Simulation summary

| crystal | system | functional | remark | result |
|---|---|---|---|---|
| atomic Al adsorbed on Al-terminated γ-TiAl(110) precovered with 17.5 Al per nm² | supercell area of 1.37 nm² | r2SCAN+rVV10//rev-vdW-DF2 | the same calculation in rev-vdW-DF2 missed its lab check on clean surfaces; the slab's lower magnetic state isn't used | ΔEf (reference: Al(s)) 0.15 eV; adsorption energy relative to that on the clean surface (positive = destabilized) -0.15 eV |
| O_i near the a-HfO₂/a-InGaZn₄O₇ interface | within amorphous InGaZn₄O₇, 1.0 Å off interface 2, attached to 2 O in charge state q = +2, to 2 Hf and 1 Zn in charge state q = -2, electron chemical potential at the VBM of a-InGaZn₄O₇, O₂ molecules as reference | r²SCAN | one site in one model; not checked against measurements | defect formation energy E_f for q = +2 0.33 eV; defect formation energy E_f for q = +1 0.77 eV |
| Co(0001) with adsorbed PFO | - | optB88-vdW//rev-vdW-DF2 | the same calculation in rev-vdW-DF2 missed its lab check | energy of formation from H₂O(g), PH₃(g), HF(g) and H₂(g) -2.03 eV |
| Ir(100) with adsorbed CHCCHCHCO | - | r2SCAN+rVV10//rev-vdW-DF2 | the same calculation in rev-vdW-DF2 missed its lab check | ΔEf (vs. CH₄(g), H₂O(g), H₂(g)) 4.61 eV |
| BH₂ on B-precovered Ru(0001) (23.6 B/nm²) | supercell area of 1.02 nm² | RPBE//rev-vdW-DF2 | the same calculation in rev-vdW-DF2 missed its lab check on clean surfaces; the layer has a lower arrangement that the search missed; the search may have missed a lower arrangement of the layer | E_f (vs. BH₃(g), H₂(g)) -1.48 eV; adsorption energy relative to that on the clean surface (positive = destabilized) 0.30 eV |
| Mo(PhEt) adsorbed on Mo(321) precovered with 13.2 O per nm² | 1.67 nm² cell, PhEt: ethylbenzene | RPBE//rev-vdW-DF2 | the same calculation in rev-vdW-DF2 missed its lab check on clean surfaces; the layer has a lower arrangement that the search missed | formation energy relative to Mo(s), CH₄(g) and H₂(g) 8.48 eV |
| SiBr₂N(CH₃)₂ on the Mo/Si-terminated (110) surface of tetragonal MoSi₂ | - | optB88-vdW//rev-vdW-DF2 | the same calculation in rev-vdW-DF2 missed its lab check; some starts fell apart, so it may be short-lived | formation energy w.r.t. CH₄(g), NH₃(g), SiH₄(g), HBr(g) and H₂(g) -2.13 eV |
| V_Si near the interface of HfO₂/SiO₂ on Si₀.₇₅Ge₀.₂₅(001) strained to Si | 7.3 Å into the Si0.75Ge0.25 from interface 4, the lower (001) face of Si0.75Ge0.25 against SiO2, at a site bonded to 1 Ge + 3 Si, Fermi level at the VBM of Si0.75Ge0.25, against Si | r²SCAN | one site in one model; a nearby site is lower; a lower state of another sort isn't counted; includes a wider rearrangement of the stack; not converged with the cell's size; not checked against measurements | defect formation energy E_f for q = -2 3.89 eV |
| interstitial H near the interface of Al2SiO5 on GaN(0001) | 1.8 Å into the GaN from interface 1, the Ga face, (0001), of GaN against Al2SiO5, bonded to 1 N at charge +1, bonded to 1 Ga at charge -1, Fermi level at the VBM of GaN, against H2 molecules | HISS | one site in one model; its depth differs with its charge; not checked against measurements | defect formation energy E_f for q = -1 4.67 eV |
| NH₂/Mo₅Si₃(110) (Si-terminated) | - | rev-vdW-DF2 | this method missed its lab check | E_f (vs. NH₃(g), H₂(g)) -1.24 eV |
| atomic O adsorbed on Al/Rh-terminated RhAl(110) precovered with 5.9 Al(CH₃) per nm² | supercell area of 1.01 nm² | r2SCAN+rVV10//rev-vdW-DF2 | the same calculation in rev-vdW-DF2 missed its lab check on clean surfaces; an adsorbed state may be short-lived | E_f (vs. H₂O(g), H₂(g)) 0.71 eV; adsorption energy relative to that on the clean surface (positive = destabilized) 1.30 eV |
| Al substituting for Zr near the a-ZrO₂/a-Al₂O₃ interface | 1.3 Å into the amorphous ZrO2 from interface 1, at a site bonded to 7 O, Fermi level at the VBM of amorphous ZrO2, against fcc Al and hcp Zr | HSE06 | one site in one model; a hybrid's energy for a metal is a doubtful reference; not checked against measurements | defect formation energy E_f for q = -1 5.47 eV |
| SiHCl₂ adsorbed on Si-terminated PtSi(011) (axes b < a < c) carrying 6.3 preadsorbed Cl per nm² | supercell area of 1.58 nm² | rev-vdW-DF2 | this method missed its lab check on clean surfaces | ΔEf (vs. HCl(g), SiH₄(g), H₂(g)) -1.73 eV; adsorption energy relative to that on the clean surface (positive = destabilized) 0.90 eV |
| Si on C's site near the interface of nitrided SiO2 on the polar faces of 4H-SiC | 6.4 Å into the 4H-SiC from interface 1, the Si face, (0001), of 4H-SiC against nitrided SiO2, at a site bonded to 4 Si, Fermi level at the VBM of 4H-SiC, against Si and graphite | r²SCAN | one site in one model; not checked against measurements | defect formation energy E_f for q = +2 4.53 eV; defect formation energy E_f for q = +1 4.26 eV; defect formation energy E_f for q = 0 4.42 eV |
| near-interfacial H_i defect in a heterostructure of a-Al₂O₃ on bixbyite In₂O₃(001) | 0.9 Å into the bixbyite In2O3 from interface 1, bonded to 1 O at charge +1, bonded to 1 Al + 1 In at charge -1, Fermi level at the VBM of bixbyite In2O3, against H2 molecules | HSE06 | one site in one model; includes a wider rearrangement of the stack; its depth differs with its charge; not checked against measurements | defect formation energy E_f for q = +1 -3.65 eV |
| interstitial O atom close to the interface between SiO₂ and Si(001) (model no. 3) | 6.7 Å into the Si from interface 2, bonded to 2 Si at charge 0, Fermi level at the VBM of Si, against O2 molecules | HSE06 | one site in one model; not converged with the cell's size; not checked against measurements | defect formation energy E_f for q = 0 -2.78 eV |
| V_Ga near the Al₂O₃/In₀.₅Ga₀.₅As(110) interface | 1.0 Å into the In0.5Ga0.5As from interface 1, the upper (110) face of In0.5Ga0.5As against Al2O3, at a site bonded to 3 As + 1 O, Fermi level at the VBM of In0.5Ga0.5As, against α-Ga | r²SCAN | one site in one model; includes a wider rearrangement of the stack; not checked against measurements | defect formation energy E_f for q = 0 2.24 eV; defect formation energy E_f for q = -3 3.35 eV |
| a Si vacancy near the interface of SiO2 on relaxed Si0.25Ge0.75(001) | 1.0 Å into the Si0.25Ge0.75 from interface 1, at a site bonded to 1 Ge + 1 O + 2 Si, Fermi level at the VBM of Si0.25Ge0.75, against Si | HISS | one site in one model; includes a wider rearrangement of the stack; not checked against measurements | defect formation energy E_f for q = +2 3.74 eV; defect formation energy E_f for q = -1 3.17 eV |
| AlH2 adsorbed on Al-terminated D023-ZrAl3(110) | - | rev-vdW-DF2 | this method missed its lab check | E_form (ref. Al(s), H₂(g)) -0.35 eV |
| SiHI2 adsorbed on Si-terminated TaSi2(10-12) precovered with 7.9 CH3O per nm² | 1.53 nm² cell | optB88-vdW//rev-vdW-DF2 | the same calculation in rev-vdW-DF2 missed its lab check on clean surfaces; the surface itself rearranges; the layer rearranges into a lower form than its reference; the search may have missed a lower arrangement of the layer; may include a further rebuilding of the surface | ΔEf (vs. HI(g), SiH₄(g), H₂(g)) -1.56 eV |
| Mo(NH₃)P/β-Mo₂N(001) (mixed Mo/N termination) | - | RPBE//rev-vdW-DF2 | the same calculation in rev-vdW-DF2 missed its lab check | formation energy relative to Mo(s), NH₃(g), PH₃(g) and H₂(g) -1.07 eV |
| interstitial H near the interface of Si3N4 on Si(111) | 0.9 Å into the amorphous Si3N4 from interface 1, bonded to 1 N at charge +1, bonded to 1 N at charge -1, Fermi level at the VBM of Si, against H2 molecules | HSE06 | one site in one model; not checked against measurements | defect formation energy E_f for q = +1 -1.19 eV |
| interstitial Zn near the interface of amorphous Al2O3 on amorphous InGa3Zn2O8 | 4.8 Å into the amorphous Al2O3 from interface 2, bonded to 4 O at charge +2, Fermi level at the VBM of amorphous InGa3Zn2O8, against hcp Zn | HSE06 | one site in one model; a hybrid's energy for a metal is a doubtful reference; not checked against measurements | defect formation energy E_f for q = +2 -5.98 eV |
| hydrogen interstitial defect in amorphous In-Mg-Zn oxide of metal composition In:Mg:Zn = 3:1:2 | mean over sites, Fermi level at the conduction band minimum, against ½H₂ | r²SCAN | a learned potential made the glass; not checked against measurements | E^f (q = +1) -0.98 eV; E_f (q = -1, hydride only at q = -1) 1.27 eV |